compound, system, functional, remark, contribution of zinc 4s atomic orbitals to the molecular orbital holding the excess electron in the rearranged anion [%], contribution of nitrogen 2p atomic orbitals to the molecular orbital holding the excess electron in the rearranged anion [%], contribution of nitrogen 2s atomic orbitals to the molecular orbital holding the excess electron in the rearranged anion [%], proportion of the rearranged anion's extra-electron orbital not accounted for by shells occupied in the isolated atoms [%], "excess-electron orbital RMS radius, rearranged anion [Å]"
gaseous Zn(Me-amd)2, "name: bis(N,N'-dimethylacetamidinato)zinc", ωB97M-V//ωB97X-D3(BJ), the ion is at best metastable, 50, 12, 5, 27, 2.1